Relaxed structures from a DFT study of Al on Hf's site near the interface of amorphous HfO2 on amorphous InGaZn4O7

They can include metastable forms and reference structures, such as a clean host or a free molecule. Learned potentials proposed many of the starting structures, and made any amorphous part.

A periodic cell (AlGa22Hf79In22O314Zn88, net moment 1 μB), relaxed in HSE06:
526
Lattice="11 11 0 -11 11 0 0 0 26.5684" pbc="T T T"
O -6.596 8.614 0.096
O 4.383 8.619 0.139
O -0.056 7.108 0.546
O -0.04 18.118 0.539
O 2.958 17.485 0.638
O 2.939 6.487 0.663
In 1.473 2.509 0.831
O -4.212 8.968 0.892
O 6.77 8.958 0.911
O -1.273 9.49 0.888
In 1.477 13.513 0.854
O -1.283 20.495 0.864
Zn 0.164 21.783 1.036
Zn -3.658 7.097 1.096
Zn 0.167 10.788 1.051
Zn -3.65 18.092 1.103
O -4.828 5.537 1.31
O -4.834 16.542 1.32
Zn -8.133 8.38 1.384
Zn -5.09 12.787 1.412
Zn 5.896 12.788 1.431
O 1.287 4.466 1.456
Zn 2.861 8.369 1.457
O -9.133 9.966 1.484
O 1.864 9.966 1.5
O -5.836 10.976 1.486
O 5.161 10.973 1.517
O 1.313 15.48 1.463
In -3.001 10.505 1.558
In 7.982 10.497 1.565
Zn 4.415 17.005 1.942
O -0.133 1.578 2.007
Zn 4.421 6.03 1.975
O -0.129 12.586 2.02
Zn -0.833 7.909 2.184
Zn -7.673 11.068 2.151
Zn 3.321 11.067 2.174
Zn -0.829 18.914 2.177
O -3.176 12.425 2.274
O 7.818 12.422 2.276
Zn 5.539 9.133 2.495
Zn -5.449 9.175 2.467
O -8.373 12.866 2.457
O 2.625 12.87 2.483
O -5.599 14.213 2.584
O 5.386 14.233 2.589
O -2.111 4.104 2.697
Zn -4.089 4.363 2.706
O -2.112 15.114 2.688
Zn -4.092 15.361 2.706
Ga -1.697 2.344 2.762
O -2.574 7.222 2.781
O -6.739 7.82 2.815
Ga -1.697 13.356 2.76
O -2.565 18.234 2.781
O 4.229 7.804 2.888
Zn 1.474 5.162 3.203
Zn 1.482 16.171 3.219
O 3.454 5.409 3.605
O 7.049 9.943 3.569
O -3.944 9.952 3.564
O 3.463 16.447 3.622
Zn 0.989 1.834 3.703
O 0.108 6.487 3.667
Zn 0.985 12.845 3.73
In -7.262 14.204 3.727
In 3.737 14.21 3.75
O 0.114 17.487 3.663
O -0.75 9.149 3.934
O -0.719 20.152 3.914
O -7.006 10.556 3.993
O 3.966 10.58 4.028
In -1.961 5.684 4.131
In -1.968 16.694 4.125
O 1.725 3.516 4.423
Zn -2.799 8.637 4.399
Zn 8.219 8.669 4.439
Zn -5.216 11.217 4.4
Zn 5.77 11.186 4.412
O 1.732 14.533 4.441
O -1.038 1.857 4.496
O -1.045 12.868 4.495
Ga 3.698 18.116 4.505
O -3.917 4.867 4.631
Ga 3.608 7.03 4.612
O 2.177 8.339 4.592
O -3.923 15.866 4.627
O 2.211 19.325 4.609
Zn -0.873 10.93 4.719
Zn 10.148 10.92 4.726
Ga 0.394 7.929 4.788
Ga 0.415 18.926 4.775
O -5.989 13.066 5.035
O 5.015 13.065 5.047
O -9.717 11.293 5.082
O 1.262 11.293 5.105
Ga -8.254 10.027 5.167
Ga 2.721 10.016 5.182
Zn -4.644 14.357 5.507
Zn 6.366 14.352 5.503
O -2.722 7.177 5.672
O -5.938 7.396 5.686
O 5.029 7.371 5.721
O -2.74 18.176 5.669
Zn 1.041 4.664 5.904
O -0.966 4.941 5.868
Zn 1.009 15.648 5.937
O -0.986 15.931 5.858
Zn -1.438 3.036 6.096
Zn -4.48 6.135 6.094
O -2.102 10.44 6.126
O 8.887 10.385 6.096
Zn -1.452 14.037 6.099
Zn -4.492 17.134 6.086
O 2.367 6.07 6.242
O 5.991 10.816 6.398
O -4.986 10.857 6.386
O 2.284 17.02 6.405
Ga 1.186 1.335 6.639
O 0.078 7.916 6.593
O 0.044 18.908 6.563
Ga 1.182 12.312 6.673
O 7.764 13.395 6.734
Zn 5.306 8.939 6.841
Zn -5.644 8.989 6.767
Zn -6.331 12.312 6.778
Zn 4.672 12.291 6.778
O -3.244 13.42 6.755
O 0.459 2.978 6.916
O -7.658 9.544 6.869
O 3.263 9.481 6.9
Ga 7.673 11.478 6.93
O 0.44 13.947 6.936
O -5.66 15.489 6.902
O 5.356 15.507 6.906
Ga -3.324 11.515 6.963
In -1.541 6.544 7.331
Zn -0.842 9.551 7.345
In -1.561 17.544 7.32
O -8.152 12.142 7.391
O 2.856 12.103 7.414
Zn -0.821 20.544 7.366
Zn 3.698 5.306 7.48
Zn 3.689 16.265 7.502
Zn 2.008 7.654 7.559
Zn 1.905 18.555 7.616
O 0.1 0.281 7.688
O 0.138 11.242 7.746
O -3.37 5.516 8.002
O -3.397 16.525 7.996
O -4.67 8.332 8.37
O 6.272 8.324 8.439
Ga -8.332 10.437 8.447
In 6.574 14.647 8.434
In -4.443 14.668 8.449
Ga 2.665 10.436 8.502
O -5.776 13.027 8.522
O 5.25 12.998 8.518
Zn 0.605 3.858 8.721
O -1.651 8.384 8.73
O 7.698 11.228 8.735
Zn 0.643 14.863 8.727
O -0.342 16.538 8.721
O -1.613 19.363 8.747
O -0.347 5.551 8.761
O 3.495 6.861 8.793
O -3.32 11.26 8.771
O 1.45 20.062 8.795
O 2.566 4.143 8.935
O 1.482 9.055 8.896
O 2.609 15.114 8.927
O 3.493 17.875 8.909
Zn 3.334 13.33 9.221
Zn -7.706 13.353 9.22
Ga 0.239 0.904 9.427
Zn -6.37 8.347 9.474
Ga 0.25 11.897 9.472
In -4.237 6.436 9.636
O -6.815 10.242 9.594
O 4.195 10.235 9.635
Zn -5.281 11.533 9.629
Zn 5.771 11.483 9.602
In -4.287 17.48 9.615
Zn 4.555 8.298 9.69
O -0.387 2.557 9.786
In -3.334 9.342 9.814
In 7.724 9.32 9.819
O -8.962 11.741 9.782
O 2.055 11.773 9.839
O -0.308 13.568 9.829
O 5.371 15.878 10.041
O -5.664 15.92 10.074
In -0.136 8.905 10.231
In -0.042 19.916 10.294
In 3.283 5.528 10.444
O -0.895 10.847 10.394
O 10.113 10.844 10.358
Zn 8.313 12.361 10.372
O -3.672 14.122 10.431
O 7.384 14.111 10.4
Ga -0.703 5.877 10.508
Zn -2.776 12.357 10.454
In 3.326 16.468 10.462
Ga -0.74 16.899 10.451
O -2.553 6.066 10.922
O -4.929 7.961 10.864
O 6.223 8.03 10.948
O -2.582 17.101 10.863
O 0.541 18.075 11.032
O 0.484 7.143 11.07
O -4.117 10.98 11.111
O 6.971 10.993 11.091
O -6.982 13.108 11.062
O 4.072 13.114 11.065
Zn 5.597 14.337 11.378
Zn -5.487 14.35 11.385
O -2.096 8.836 11.49
In -7.717 11.02 11.521
O -2.009 19.836 11.494
Zn -2.52 4.201 11.642
O 3.719 7.308 11.605
In 3.327 11.023 11.55
Zn -2.606 15.274 11.647
O -0.498 4.505 11.748
O -0.601 15.552 11.723
Zn -0.193 2.556 11.775
O -9.378 9.703 11.84
Zn -0.252 13.628 11.784
O 1.588 9.911 11.993
Zn 1.999 8.038 12.101
O 2.293 15.625 12.092
O 3.76 17.844 12.137
Zn 2.097 18.875 12.096
O 2.405 4.678 12.173
Zn -1.593 10.594 12.237
Zn 9.381 10.621 12.204
O -1.932 12.59 12.299
O 9.085 12.605 12.283
Zn 2.746 13.704 12.421
O -6.326 9.725 12.532
Zn -8.309 13.651 12.504
Zn -2.772 18.375 12.505
O 1.13 1.54 12.637
Zn -2.67 7.339 12.569
Ga -5.817 7.963 12.566
Ga 5.155 8.019 12.585
O 4.74 9.828 12.605
Zn 6.398 10.828 12.926
Zn -4.697 10.809 12.959
O 1.015 12.894 13.008
Zn 0.568 16.461 13.046
Zn 0.639 5.375 13.145
O -5.885 14.97 13.226
O 5.192 15.039 13.179
O 6.475 6.993 13.434
O -4.457 7.052 13.461
Zn -9.982 10.823 13.486
O -7.166 11.933 13.46
O 3.706 12.014 13.481
O -2.752 4.091 13.578
O -2.84 15.11 13.576
Zn 3.527 16.17 13.613
O 1.441 7.151 13.724
Zn 1.023 10.917 13.707
Zn 3.457 4.925 13.82
O -4.462 12.618 13.842
O 6.548 12.636 13.782
O 1.371 18.179 13.75
O -1.388 6.593 13.895
O -0.806 9.969 13.878
Ga -2.744 13.276 13.861
Ga 8.292 13.26 13.856
O -1.499 17.687 13.871
O -0.802 21.005 13.855
Zn -4.448 5.085 14.011
Zn -4.54 16.062 14.036
Zn -0.246 8.114 14.297
O -3.852 9.617 14.298
O 7.16 9.57 14.259
Zn -0.298 19.142 14.278
O 2.977 14.284 14.418
O 2.83 3.097 14.504
Zn -6.951 10.307 14.632
Zn 4.073 10.331 14.598
O -0.055 15.321 14.646
O 4.507 8.23 14.651
O -6.533 8.307 14.742
Hf -6.209 13.235 14.728
Hf 4.819 13.286 14.674
O 0.113 4.167 14.761
O 2.187 9.803 14.919
O -8.937 9.958 14.926
Hf 1.161 13.755 15
O -1.707 12.537 15.182
O 9.254 12.452 15.178
Hf 8.716 10.342 15.347
Hf -1.719 16.294 15.341
Al 1.327 3.031 15.417
Hf -1.619 5.184 15.362
Hf 2.57 7.785 15.373
Hf -2.263 10.343 15.375
O 3.093 16.851 15.448
Hf 2.552 18.779 15.375
O 3.107 5.832 15.463
Hf -4.464 7.857 15.536
Hf 6.507 7.864 15.5
O -3.658 5.902 15.632
O 0.958 11.929 15.632
O -3.733 16.927 15.646
O 4.78 11.736 16.02
O -5.87 14.834 16.034
O 5.128 14.829 16.028
O 0.895 1.404 16.134
O 0.641 7.947 16.116
O -2.526 8.367 16.108
O -6.234 11.719 16.073
O 0.624 19.029 16.114
O -2.532 19.371 16.119
O -2.771 3.738 16.221
O -2.778 14.793 16.244
O -0.744 10.013 16.614
O 7.525 11.438 16.569
O -3.443 11.468 16.582
O -0.756 21.071 16.586
Hf -9.75 10.319 16.835
O 1.862 14.373 16.826
Hf 1.307 10.321 16.874
O 1.891 3.639 16.965
O 5.304 6.533 17.018
O -5.608 6.585 16.988
O -5.114 9.116 17.014
O 5.854 9.104 16.98
O -1.165 6.034 17.128
O -8.121 8.818 17.144
Hf 3.413 15.698 17.118
O -1.158 17.067 17.122
Hf 3.505 4.836 17.196
O 2.902 8.778 17.175
Hf 8.746 13.04 17.212
Hf -2.239 13.085 17.209
Hf -4.371 4.718 17.363
Hf -0.888 8.048 17.446
Hf -4.369 15.702 17.388
Hf -0.907 19.066 17.447
Hf -5.141 11.082 17.688
Hf 5.834 11.096 17.669
O -8.952 11.814 17.941
O -0.756 3.545 18.065
O 1.954 11.731 18.089
O -0.739 14.533 18.056
Hf -6.529 7.956 18.153
Hf 4.479 7.963 18.183
O -0.848 1.051 18.337
O -0.844 12.045 18.302
O -3.743 13.845 18.318
O 7.255 13.856 18.308
O 2.999 17.268 18.337
Hf 0.886 2.421 18.463
O 3.023 6.314 18.466
Hf 0.918 13.337 18.518
O -6.068 15.266 18.549
O 4.898 15.281 18.489
O 0.357 9.382 18.62
O 0.381 20.422 18.589
O -3.314 5.83 18.744
O -3.309 16.828 18.733
O -2.227 8.663 18.915
O -2.219 19.679 18.927
O -6.293 9.896 18.956
O 4.731 9.901 18.96
O -3.525 11.265 19.044
O 7.479 11.298 19.02
Hf -1.442 5.142 19.207
O -5.907 12.5 19.235
O 5.086 12.503 19.206
O 2.319 14.826 19.234
Hf -1.443 16.112 19.194
O 0.294 6.84 19.347
O 0.316 17.898 19.338
O 2.299 3.804 19.368
Hf -1.652 10.613 19.568
Hf 9.338 10.633 19.583
O -5.378 7.449 19.81
O 5.632 7.452 19.84
Hf -6.819 14.24 20.126
Hf 4.186 14.245 20.078
Hf 1.844 16.694 20.103
Hf 1.823 5.676 20.178
Hf -3.343 7.693 20.28
Hf 7.663 7.708 20.305
Hf -3.801 12.985 20.317
Hf 7.198 12.999 20.317
Hf 1.06 19.776 20.35
O -2.352 3.635 20.367
Hf 1.053 8.777 20.377
O -2.35 14.641 20.365
O 0.62 1.993 20.468
O -8.625 10.355 20.492
O 0.624 13.014 20.515
O 2.387 10.318 20.569
Hf -6.642 10.97 20.566
Hf 4.346 10.978 20.561
O -0.058 15.696 20.722
O 2.728 18.592 20.663
O -0.076 4.678 20.754
O 2.685 7.584 20.779
O -2.023 12.129 20.839
O -2.031 6.406 20.94
O 8.963 12.127 20.866
O -2.026 17.409 20.933
O -0.137 10.342 21.043
O -0.138 21.332 21.036
O -5.096 14.408 21.131
O 5.89 14.422 21.105
O 3.608 5.043 21.242
O -7.657 12.659 21.203
O 3.327 12.677 21.17
O 3.583 16.023 21.187
O -2.652 9.512 21.281
O 8.335 9.518 21.284
O -4.84 11.519 21.44
O 6.144 11.523 21.43
Hf -0.983 2.742 21.555
Hf -0.999 13.741 21.571
Hf -6.306 7.371 21.656
Hf 4.691 7.354 21.682
Hf -9.427 11.728 21.814
Hf 1.574 11.729 21.832
O -6.29 9.438 21.884
O 4.7 9.438 21.886
O -4.293 7.978 22.143
O -0.049 7.972 22.056
O -0.048 18.987 22.052
O 6.702 7.99 22.167
O 1.387 5.9 22.349
O 1.402 16.934 22.311
Hf -0.801 5.898 22.492
Hf -0.781 16.903 22.471
O -5.247 5.883 22.637
O 5.779 5.885 22.664
Hf -4.395 10.03 22.703
Hf 6.564 10.045 22.725
O -3.124 13.539 22.666
O 7.837 13.533 22.666
Hf -1.102 9.846 22.849
Hf -1.131 20.854 22.835
O -0.157 1.163 22.919
O 1.736 3.25 22.945
O -0.156 12.172 22.936
O -9.348 9.73 22.965
O 1.578 9.735 23
O 1.754 14.262 22.974
Hf -4.446 15.064 22.981
Hf 6.539 15.064 22.974
Hf 2.968 15.692 23.138
O -0.706 3.934 23.194
Hf 2.959 4.669 23.173
O -0.687 14.949 23.189
O 3.57 18.253 23.348
O -2.725 5.481 23.441
O 3.586 7.252 23.383
Hf 1.564 7.709 23.422
Hf 1.545 18.721 23.428
O -2.708 10.873 23.55
O -2.71 16.486 23.451
O 8.274 10.874 23.554
O -6.371 14.481 23.634
O 4.625 14.485 23.634
O -2.15 8.248 23.768
O -8.645 11.997 23.767
O 2.363 11.988 23.774
O -2.159 19.26 23.776
Hf -3.889 7.075 24.087
Hf -3.893 18.078 24.099
O -5.261 11.595 24.23
O 5.724 11.586 24.225
Hf 0.542 2.465 24.472
O -0.02 6.735 24.469
O -4.928 8.89 24.482
O 6.052 8.888 24.507
Hf 0.548 13.476 24.487
O -0.025 17.731 24.461
Hf -3.228 12.497 24.641
Hf 7.754 12.495 24.646
O -0.205 20.664 24.709
O -0.238 9.686 24.755
Hf -6.934 12.876 24.845
Zn -1.86 4.116 24.894
O 2.472 5.663 24.883
Hf 4.056 12.882 24.852
Zn -1.856 15.137 24.887
O 2.472 16.662 24.864
Hf -9.155 10.435 24.969
Hf 1.83 10.434 24.992
O -3.818 14.563 24.966
O 7.185 14.567 24.967
O -1.455 2.083 25.091
O -1.449 13.104 25.098
O -5.397 6.114 25.244
O 2.155 8.417 25.245
O 2.163 19.416 25.245
O 5.599 6.124 25.267
Hf -7.089 7.155 25.45
Hf 3.904 7.16 25.486
O 2.398 2.901 25.575
Hf -1.141 8.093 25.638
O 2.399 13.896 25.6
Hf -1.139 19.097 25.632
O -0.01 4.101 25.724
O -7.331 11.016 25.729
O 3.66 11.022 25.746
O -0.008 15.111 25.732
O -2.807 7.004 25.899
O -2.798 18.004 25.907
O 0.825 0.876 26.034
Hf -5.43 10.183 26.042
O 0.821 11.884 26.049
Hf 5.552 10.179 26.067
O -3.7 11.378 26.298
O 7.283 11.371 26.303
Zn -5.095 15.398 26.261
Zn 5.912 15.393 26.256
Hf 1.088 5.638 26.4
O -5.895 13.599 26.368
O 5.115 13.591 26.37
Hf 1.098 16.639 26.397
